{"formula": "Na4Li2CaPdSc2O8", "sg": "P-1, No. 2", "xc": "r2SCAN+rVV10", "net moment [μB per atom]": 0.00}
{"formula": "Ni3BeZn2 intermetallic", "sg": "P-3m1, No. 164", "xc": "r2SCAN meta-GGA", "remark": "the magnetic order is undecided", "net moment [μB per atom]": 0.08}
{"formula": "indium gallium phosphide (In3GaP4)", "sg": "I-42m, No. 121", "xc": "HSE06 hybrid DFT", "net moment [μB per atom]": 0.00}
{"formula": "Cu2InSeS2", "sg": "Cc", "xc": "r2SCAN meta-GGA", "net moment [μB per atom]": 0.00}
{"formula": "CaCuTiNbO6", "sg": "R3, No. 146", "xc": "HSE06 hybrid DFT", "net moment [μB per atom]": 0.00}
{"formula": "copper magnesium platinum oxide (Cu2MgPtO4)", "sg": "Cmmm, No. 65", "xc": "r2SCAN+U", "net moment [μB per atom]": 0.00}
{"formula": "magnesium zirconium nitride (Mg4ZrN3)", "sg": "R-3m, No. 166", "xc": "r2SCAN meta-GGA", "net moment [μB per atom]": 0.00}
{"formula": "beryllium molybdenum nitride (Be3MoN4)", "sg": "P-43m, No. 215", "xc": "r2SCAN meta-GGA", "net moment [μB per atom]": 0.00}